At the r2SCAN+SOC level, Si substituting for Ga (14-fold site) in ScCoGa3 [Pm-3m] (1 in 18) shows a DOS within ~0.4 eV of EF of 0.434 states/eV per atom.

At the r2SCAN+SOC level, ordered Hf₀.₆Zr₀.₂Ti₀.₂N [R3m, rhombohedral] shows a DOS within ~0.4 eV of EF of 0.321 states/eV per atom.

At the DFT-LDA level, Mg₂YSnN [P4/mmm, tetragonal] shows a DOS within ~0.4 eV of EF of 0.100 states/eV per atom.

At the HSE06 hybrid DFT level, Ba2AgIn3Sn4 [P-4m2] shows a DOS within ~0.4 eV of EF of 0.300 states/eV per atom.

According to DFT (PBEsol), In₅NP₃Sb [Cm, monoclinic] has a DOS within ~0.4 eV of EF of 0.094 states/eV per atom.

According to HSE06 hybrid DFT, Bi substituting for W in WP2 [Cmc21] (1 in 12) has a DOS within ~0.4 eV of EF of 0.159 states/eV per atom.

According to DFT (PBEsol), the neutral V_N defect in Sr₂NiAuN [P4/mmm, tetragonal] (supercell of 30 atoms) has a DOS within ~0.4 eV of EF of 0.542 states/eV per atom.

At the r2SCAN meta-GGA level, IrRhIn2 [P4/mmm] shows a DOS within ~0.4 eV of EF of 0.408 states/eV per atom.

According to WC, BaLaZn₄ [P6/mmm, hexagonal] has a DOS within ~0.4 eV of EF of 0.770 states/eV per atom.

At the vdW-DF2 level, the neutral V_Rh defect (14-fold site) in CrRh₄Ga₃ [R3̄m, rhombohedral] (supercell of 32 atoms) shows a DOS within ~0.4 eV of EF of 0.570 states/eV per atom, a spin polarisation near the Fermi level of 42.44 %, a total spin magnetic moment of the cell of 12.72 μ_B and a maximum atom-resolved spin moment of 3.040 μ_B.

According to HSEsol, the Nb_V defect (14-fold site) in V₈W [I4/mmm, tetragonal] (site fraction 1/24) has a DOS within ~0.4 eV of EF of 0.999 states/eV per atom.

According to TASK, Ca3Pd2 [R-3] has a DOS within ~0.4 eV of EF of 0.367 states/eV per atom.

According to r2SCAN+SOC, Sc5CSe4 [I4/m] has a DOS within ~0.4 eV of EF of 0.466 states/eV per atom.

According to HSE06+D3(BJ), the neutral Te_Nb defect in ZrNbTe₄ [P3̄m1, trigonal] (supercell of 24 atoms) has a DOS within ~0.4 eV of EF of 0.378 states/eV per atom.

According to DFT (PBEsol), the Al_Si defect in Y₃Si₂ [P4/mbm, tetragonal] (12.5% Al doping) has a DOS within ~0.4 eV of EF of 0.874 states/eV per atom.

According to DFT (PBEsol), Ca₆O₅F [C2/m, monoclinic] has a DOS within ~0.4 eV of EF of 0.181 states/eV per atom, a VRH shear modulus G of 71.77 GPa, a VRH Young's modulus of 173.8 GPa, a Voigt-Reuss-Hill Poisson ratio ν_VRH of 0.211, an isotropic aggregate VP of 7.534 km s⁻¹ and a polycrystalline transverse sound velocity of 4.560 km s⁻¹.

At the DFT (PBEsol) level, Ti₅TaCo₆ [Cmmm, orthorhombic] shows a DOS within ~0.4 eV of EF of 1.189 states/eV per atom, a spin polarisation near the Fermi level of 9.25 %, a VRH shear modulus G of 49.06 GPa, a VRH Young's modulus of 135.2 GPa, a maximum atom-resolved spin moment of 0.834 μ_B and a Voigt-Reuss-Hill Poisson ratio ν_VRH of 0.378.

At the HSE06 hybrid DFT level, the neutral V_C defect (site 5 of 7) in Hf₄Zr₃C₇ [R3m, rhombohedral] (supercell of 42 atoms) shows a DOS within ~0.4 eV of EF of 0.108 states/eV per atom.

According to r2SCAN meta-GGA, a neutral Pt-on-Ga antisite in Sr3PtGa3Ge2 [P31m] (27-atom cell) has a DOS within ~0.4 eV of EF of 0.422 states/eV per atom.

At the r2SCAN+rVV10 level, the Sn_In defect (10-fold site) in RhIn₅ [I4/mcm, tetragonal] (site fraction 1/20) (remark: doubtful) shows a DOS within ~0.4 eV of EF of 0.372 states/eV per atom.

According to r2SCAN+SOC, Ru₆IrAg [P4/mmm, tetragonal] has a DOS within ~0.4 eV of EF of 1.135 states/eV per atom.

At the DFT (PBEsol) level, the neutral V_Ta defect (8-fold site) in Ta₃WRu₂ [P4/mmm, tetragonal] (supercell of 24 atoms) shows a DOS within ~0.4 eV of EF of 0.492 states/eV per atom.

At the r2SCAN+rVV10 level, the W_Nb defect in 2H-NbSe₂ (site fraction 1/8) shows a DOS within ~0.4 eV of EF of 0.607 states/eV per atom.

According to BLYP, the neutral Neᵢ defect in YZn₂Al₂ [I4/mmm, tetragonal] (supercell of 25 atoms) has a DOS within ~0.4 eV of EF of 0.282 states/eV per atom.

According to r2SCAN meta-GGA, the Co_Pt defect in Fe₅Pt₂PdNi₂ [P4/mmm, tetragonal] (12.5% Co doping) has a DOS within ~0.4 eV of EF of 0.696 states/eV per atom, a spin polarisation near the Fermi level of -59.88 %, a total spin magnetic moment of the cell of 72.42 μ_B and a maximum atom-resolved spin moment of 3.186 μ_B.

At the BEEF-vdW level, the neutral V_Ga defect (site 1 of 3) in Ca₂Cu₃ZnGa₄ [P4̄m2, tetragonal] (supercell of 30 atoms) shows a DOS within ~0.4 eV of EF of 0.439 states/eV per atom.

According to HSE06 hybrid DFT, Y₆Si₂SbTe₃ [P1̄, triclinic] has a DOS within ~0.4 eV of EF of 0.203 states/eV per atom.

According to r2SCAN+SOC, the neutral Pd_Ti defect in Ti₂MoPd [Fm3̄m, cubic] (supercell of 32 atoms) has a DOS within ~0.4 eV of EF of 0.647 states/eV per atom.

According to AM05, the Al_Ge defect in Hf₂Ge [I4/mcm, tetragonal] (site fraction 1/8) has a DOS within ~0.4 eV of EF of 0.524 states/eV per atom.

According to DFT (PBEsol), a neutral Rh vacancy (10-fold site) in HfRhSn [P-62c] (36-atom cell) has a DOS within ~0.4 eV of EF of 0.382 states/eV per atom.

According to r2SCAN meta-GGA, Na substituting for Ba (12-fold site) in Ba3Ti4O9 [R-3m] (1 in 6) has a DOS within ~0.4 eV of EF of 0.279 states/eV per atom, a spin polarisation near the Fermi level of 74.04 %, a total spin magnetic moment of the cell of 6.99 μ_B and a maximum atom-resolved spin moment of 0.663 μ_B.

According to r2SCAN+SOC, the neutral V_C defect (site 2 of 4) in Zr₆NbMoC₈ [C2/m, monoclinic] (supercell of 48 atoms) has a DOS within ~0.4 eV of EF of 0.229 states/eV per atom.